Computed values

Compound	Space group	System	Method	Remark	Result
polar Pca2₁ phase of Hf0.5Zr0.5O2 with 12.5 cat.% Dy and compensating vacancies on 3.12% of O sites	-	unstressed, disorder represented by a single Hf14Zr14Dy4O62 quasirandom cell	r2SCAN+rVV10	not checked against measurements; 4f levels left out	calculated band gap (counting any defect levels) 4.16 eV
hexagonal TaN	No. 187	interstitial H diffusion	r²SCAN	not checked against measurements	activation energy for migration along [001] neglecting zero-point energy 1.79 eV; ZPE-corrected diffusion barrier along [001] 1.68 eV
an isolated pair of neutral Zr and Ta atoms	-	lowest electronic state found, relative to the separate atoms	scalar-relativistic Hartree-Fock	not checked against measurements	V(r = 0.8 Å) 595.6 eV; V(r = 0.9 Å) 362.9 eV; V(r = 1 Å) 224.0 eV
orthorhombic K2Cu5Te5	No. 63	structure optimized with r2SCAN, axes chosen so that c > b > a	GGA-PBEsol	without dispersion, so weakly bound layers or chains may lie too far apart	resistivity–mean free path product for transport along a, constant-λ approximation 18.4 ×10⁻¹⁶ Ω m²; product of bulk resistivity and electron mean free path for current along b, with constant mean free path 695 ×10⁻¹⁶ Ω m²; ρλ along the c axis at constant λ 121 ×10⁻¹⁶ Ω m²; resistivity × mean free path (constant MFP, based on direction-averaged conductivity) 46.8 ×10⁻¹⁶ Ω m²